DFT results

rhombohedral NiV3Zr2 (R-3m, No. 166) / r²SCAN / bulk modulus B_0 134 GPa
trigonal Ba3Sr6Zn (P-3m1, No. 164) / r²SCAN / bulk modulus B_0 11 GPa
trigonal Ge2Sb2Se5 (P-3m1, No. 164) / r2SCAN+rVV10 / bulk modulus B_0 42 GPa
MgAg3Zn2 (Cmmm) / r²SCAN / bulk modulus B_0 92 GPa